Calculated properties

## 4H-SiC (space group P63mc), Ru on C's site, 4H polytype, quasi-cubic (k) C site, neutral, 1e20 defects/cm³, averaged over directions
HSE06 (partly with r2SCAN force constants) + T-matrix and Boltzmann transport results
remark: the same calculation in r2SCAN missed its lab check; from a small supercell, whose images affect the defect strongly; rough, as it relaxed to another structure than r2SCAN's; that move may be an artifact of one k-point
lattice thermal conductivity at 300 K (free paths limited by boundaries to 20 nm): 22.7 W/(m K)
lattice thermal conductivity at 300 K (free paths limited by boundaries to 100 nm): 43.1 W/(m K)
lattice thermal conductivity at 300 K (free paths limited by boundaries to 1000 nm): 66.4 W/(m K)

## wurtzite AlN (space group P63mc), P on Al's site, charge -2, P relaxed off the site, no free-carrier scattering, averaged over directions
r2SCAN + T-matrix and Boltzmann transport results
remark: this method missed its lab check on dopants that give free carriers; the defect's scattering is probably a little low; rough, as it's largely extrapolated to long waves
lattice thermal conductivity at 300 K (1e21 defects/cm³): 27.5 W/(m K)

## monoclinic HfO2 (space group P21/c), P on O's site, threefold O site, charge +5, P relaxed off the site, like an interstitial beside a vacancy, no free-carrier scattering, 1e20 defects/cm³, averaged over directions
HSE06 (partly with r2SCAN force constants) + T-matrix and Boltzmann transport results
remark: the same calculation in r2SCAN missed its lab check on dopants that give free carriers; the host's anharmonic force constants fit less well than usual
lattice thermal conductivity at 300 K (with only the defect's mass change): 12.9 W/(m K)

## α-gallium nitride, Al interstitial, defect charge +3, conc. 1E20 cm-3, w/o free-carrier scattering, directional avg.
r2SCAN + T-matrix and Boltzmann transport results
remark: this method missed its lab check on dopants that give free carriers; the defect's scattering is probably a little low
lattice thermal conductivity at 300 K (with only the defect's force-constant change, as if it had no mass): 77.6 W/(m K)

## β-Ga2O3 (space group C2/m), Al on Ga's site, tetrahedral Ga site, neutral, averaged over directions
PBEsol (partly with r2SCAN force constants) + T-matrix and Boltzmann transport results
remark: the same calculation in r2SCAN missed its lab check
lattice thermal conductivity at 300 K (1e17 defects/cm³): 17.0 W/(m K)
lattice thermal conductivity at 300 K (1e18 defects/cm³): 17.0 W/(m K)
lattice thermal conductivity at 300 K (1e19 defects/cm³): 16.9 W/(m K)
lattice thermal conductivity at 300 K (1e20 defects/cm³): 16.3 W/(m K)
lattice thermal conductivity at 300 K (1e21 defects/cm³): 13.1 W/(m K)

## beta-silicon nitride (space group No. 176), S at the N position, N 2c site on the threefold axis, +1 charge state, free-carrier scattering neglected, directionally averaged
PBEsol (partly with r2SCAN force constants) + T-matrix and Boltzmann transport results
remark: the same calculation in r2SCAN missed its lab check on dopants that give free carriers; the defect's scattering is probably a little low; this method makes the pure crystal's conductivity far too high
lattice thermal conductivity at 300 K (1e17 defects/cm³): 163 W/(m K)
lattice thermal conductivity at 300 K (1e18 defects/cm³): 161 W/(m K)
lattice thermal conductivity at 300 K (1e19 defects/cm³): 147 W/(m K)
lattice thermal conductivity at 300 K (1e20 defects/cm³): 99.9 W/(m K)
lattice thermal conductivity at 300 K (1e21 defects/cm³): 46.1 W/(m K)

## C (space group Fd-3m), interstitial B, neutral, 1 unpaired electron, 1e20 defects/cm³
r2SCAN + T-matrix and Boltzmann transport results
remark: this method missed its lab check; leaves out scattering by the defect's spin or reorientation
lattice thermal conductivity at 300 K (free paths limited by boundaries to 20 nm): 60.3 W/(m K)
lattice thermal conductivity at 300 K (free paths limited by boundaries to 100 nm): 154 W/(m K)
lattice thermal conductivity at 300 K (free paths limited by boundaries to 1000 nm): 305 W/(m K)

## sapphire (alumina), Ni interstitial, 1 × 10^20 defects per cm^3, each with charge +2 and 2 unpaired electrons, no scattering by free carriers, mean over crystal directions
HSE06 (partly with r2SCAN force constants) + T-matrix and Boltzmann transport results
remark: the same calculation in r2SCAN missed its lab check on dopants that give free carriers; the defect's scattering is probably a little low; leaves out scattering by the defect's spin or reorientation
lattice thermal conductivity at 300 K (with only the defect's force-constant change, as if it had no mass): 30.8 W/(m K)

## indium gallium zinc oxide (space group No. 160), Si at the Zn position, ordered structure, +2 charge state, defect concentration 1×10²⁰ cm⁻³, electron-phonon scattering neglected
PBEsol (partly with r2SCAN force constants) + T-matrix and Boltzmann transport results
remark: the same calculation in r2SCAN missed its lab check on dopants that give free carriers; the defect's scattering is probably a little low; the real, disordered material conducts heat much less well
lattice thermal conductivity at 300 K (perpendicular to c): 19.1 W/(m K)
lattice thermal conductivity at 300 K (along c): 13.9 W/(m K)

## rock salt magnesium oxide, P at the Mg position, defects of charge +3 at 1 × 10²⁰ cm⁻³, no scattering by free electrons or holes
r2SCAN + T-matrix and Boltzmann transport results
remark: this method missed its lab check on dopants that give free carriers; the defect's scattering is probably a little low
lattice thermal conductivity at 300 K (free paths limited by boundaries to 20 nm): 15.9 W/(m K)
lattice thermal conductivity at 300 K (free paths limited by boundaries to 100 nm): 24.8 W/(m K)
lattice thermal conductivity at 300 K (free paths limited by boundaries to 1000 nm): 33.7 W/(m K)

## tetragonal rutile tin dioxide, Na at the Sn position, defect charge -3, conc. 1E20 cm-3, w/o free-carrier scattering, directional avg.
HSE06 (partly with r2SCAN force constants) + T-matrix and Boltzmann transport results
remark: the same calculation in r2SCAN missed its lab check on dopants that give free carriers; the defect's scattering is probably a little low; the change in the bonds probably reaches beyond the atoms calculated
lattice thermal conductivity at 300 K (with only the defect's force-constant change): 30.8 W/(m K)

## zinc blende indium phosphide (space group No. 216), Mg interstitial, defects of charge +2, ignoring scattering from mobile carriers
HSE06 (partly with r2SCAN force constants) + T-matrix and Boltzmann transport results
remark: the same calculation in r2SCAN missed its lab check on dopants that give free carriers; the defect's scattering is probably a little low
lattice thermal conductivity at 300 K (1e17 defects/cm³): 71.6 W/(m K)
lattice thermal conductivity at 300 K (1e18 defects/cm³): 70.3 W/(m K)
lattice thermal conductivity at 300 K (1e19 defects/cm³): 60.7 W/(m K)
lattice thermal conductivity at 300 K (1e20 defects/cm³): 33.7 W/(m K)
lattice thermal conductivity at 300 K (1e21 defects/cm³): 15.6 W/(m K)

## zinc blende boron nitride, C at the B position, defects of charge +1, ignoring scattering from mobile carriers
HSE06 (partly with r2SCAN force constants) + T-matrix and Boltzmann transport results
remark: the same calculation in r2SCAN missed its lab check on dopants that give free carriers; the defect's scattering is probably a little low
lattice thermal conductivity at 300 K (1e17 defects/cm³): 905 W/(m K)
lattice thermal conductivity at 300 K (1e18 defects/cm³): 904 W/(m K)
lattice thermal conductivity at 300 K (1e19 defects/cm³): 899 W/(m K)
lattice thermal conductivity at 300 K (1e20 defects/cm³): 851 W/(m K)
lattice thermal conductivity at 300 K (1e21 defects/cm³): 627 W/(m K)

## diamond cubic Si (space group Fd-3m), interstitial W, neutral
r2SCAN + T-matrix and Boltzmann transport results
remark: this method missed its lab check; rough, as it's largely extrapolated to long waves
lattice thermal conductivity at 300 K (1e21 defects/cm³): 13.8 W/(m K)